Simulation summary

formula	space group	case	theory	remark	result	experimental value
HfTaS3Se	Pm	sheet, 1 layer	rVV10	doubtful	vacuum work function 5.27 eV	-
Co	Fm-3m	-	DFT-HSE06	-	magnetic moment per atom 1.84 μB per atom	saturation moment per atom = 1.7 μB (fcc, bulk phase value)
orthorhombic MgSiN2	Pna21	B substituting for Si, 1 in 8	TASK	-	net μ_spin per cell 0.999 μ_B; largest atomic spin magnetic moment 0.274 μ_B	-
trigonal LaPt2B (lanthanum platinum boride)	P3212	-	DFT-r2SCAN	-	average DOS within approximately ±0.4 eV of the Fermi level 0.298 states/eV per atom	-
monoclinic Ga6AlAs4Sb3	Cm	Bi_{Sb} (site 3 of 3), substituted fraction x = 1/9	DFT-PBEsol	-	computed ε(lowest unoccupied) − ε(highest occupied) 0.000 eV	-
alpha-quartz GeO2	-	(10-11) surface plane, 10.3-Å-thick slab	DFT-r2SCAN	-	surface energy σ 1.47 J/m²	-
tetragonal ordered Ba0.5Sr0.5AgTeF	P4mm	Y_{Sr}, substituted fraction x = 1/4	DFT-HSE06	doubtful: it includes the strain energy of another functional's geometry	ΔE_sub 1.92 eV	-
hexagonal Y4SnC2Bi	P-6m2	(11-20) surface plane, 3.6-Å-thick slab	DFT-r2SCAN	doubtful	average DOS within approximately ±0.2 eV of the Fermi level 0.087 states/eV per atom	-
orthorhombic SrLa5Au6 intermetallic	Cmmm	(100) surface plane, 7.9-Å-thick slab	DFT-r2SCAN	-	surface energy σ 0.77 J/m²	-
monoclinic ordered Sc0.25Ga0.5Al0.25N	Pm	Pb_{Sc}, substituted fraction x = 1/4	DFT-HSE06	-	computed width of the largest electronic gap close to E_F 1.798 eV; computed ε(lowest unoccupied) − ε(highest occupied) 0.791 eV; net μ_spin per cell 0.988 μ_B; largest atomic spin magnetic moment 0.210 μ_B	-
monoclinic IrAsTe	P21/c	-	PET-OMAD-S (machine-learned potential)	-	atomic volume 20.5 A^3/atom	-
trigonal Rb2HfF6 (rubidium hafnium fluoride)	P-3m1	Cs_{Rb}, substituted fraction x = 1/6	r2SCAN0	-	computed width of the largest electronic gap close to E_F 10.87 eV; computed ε(lowest unoccupied) − ε(highest occupied) 10.87 eV	-
D019 Ti3Al	-	Ag_{Al}, substituted fraction x = 1/6	optB88-vdW	doubtful: it includes the strain energy of another functional's geometry	ΔE_sub 1.53 eV	-
monoclinic ordered Rb0.5K0.5SbS2	C2	-	DFT-PBEsol	-	lattice parameter along the a axis 8.872 Å; b-axis length 9.341 Å; length of lattice vector c 6.858 Å	-
tetragonal WPtAu intermetallic	P4/nmm	(100) surface plane, 4.2-Å-thick slab	TM	doubtful: it includes the strain energy of another functional's geometry	surface energy σ 2.67 J/m²	-
orthorhombic Mn5Al intermetallic	Cmmm	(100) surface plane, 7.8-Å-thick slab	DFT-PBEsol	doubtful	vacuum work function 4.78 eV	-
monoclinic Zr2Ni7 intermetallic	C2/m	(001) surface plane, 6.0-Å-thick slab	DFT (LDA)	doubtful: it includes the strain energy of another functional's geometry	surface energy σ 2.69 J/m²	-
trigonal TaSi2 (tantalum silicide)	P3112	Ti_{Si}, substituted fraction x = 1/18	HISS	-	average DOS within approximately ±0.4 eV of the Fermi level 0.238 states/eV per atom	-
ScZr3Zn8	P3m1	Ta substituting for Zr (next to 12 Zn and 4 Zr), 1 in 9	r2SCAN+SOC	-	average DOS within approximately ±0.4 eV of the Fermi level 0.844 states/eV per atom	-
monoclinic ordered In0.5Ga1.5Al2NP3	Cm	-	DFT-HSE06	doubtful: it includes the strain energy of another functional's geometry	ΔE_mix vs. P3m1 In2Al2NP3 and P3m1 Ga2Al2NP3 46.30 meV/atom	-
rhombohedral Y4Ag3Ga intermetallic	R-3m	neutral v_{Y} (next to 7 Ag and 1 Ga), 32 atoms per supercell, pure elements as reference	rMS-RPBEl	doubtful: it includes the strain energy of another functional's geometry	defect formation enthalpy ΔH_f 2.14 eV	-
Rh2InSn intermetallic	-	film, in (100) orientation,, approximately 9 Å thick, {110} in cubic notation	DFT-r2SCAN	-	vacuum work function 4.63 eV	-
tetragonal Hg2GePbP4	I-4	-	DFT (LDA)	-	atomic volume 24.0 A^3/atom	-
TaRuSi	P21/m	-	DFT-r2SCAN	-	average DOS within approximately ±0.4 eV of the Fermi level 0.583 states/eV per atom	-
Ag3Cu2Al3	P3m1	-	EAM (force field)	without LO-TO splitting	highest-frequency Γ mode without LO–TO splitting 278 cm-1	-
LiYS2	I41/amd	neutral O interstitial, 32-atom cell, from the pure elements	MS-B86bl	doubtful: it includes the strain energy of another functional's geometry	defect formation enthalpy ΔH_f -0.78 eV	-
NiAgCu4Al2	R3m	(11-20) surface, 8.3 Å film	DFT-HSE06	-	computed electronic band gap 0.00 eV	-
hexagonal Ti5CuSb3 (titanium copper antimonide)	P63/mcm	-	r2SCAN+SOC	-	average DOS within approximately ±0.4 eV of the Fermi level 0.675 states/eV per atom	-
In8GaSn6	R-3	-	PET-OMAD-S (machine-learned potential)	-	atomic volume 25.8 A^3/atom	-
rhombohedral AuCoS2 (gold cobalt sulfide)	R-3m	(10-10) surface plane, 3.8-Å-thick slab	PBEsol+SOC	-	magnetic moment per atom 0.05 μB per atom	-
Hf3TaS7Se	P3m1	neutral Hf vacancy (site 3 of 3), 36-atom cell, from the pure elements	PET-OMAD-S (machine-learned potential)	doubtful: it includes the strain energy of another functional's geometry	defect formation enthalpy ΔH_f 6.91 eV	-
rhombohedral Au4AgZn2Al intermetallic	R-3m	neutral Al_{Ag}, 32 atoms per supercell, pure elements as reference	DFT-PBEsol	-	defect formation enthalpy ΔH_f -0.59 eV	-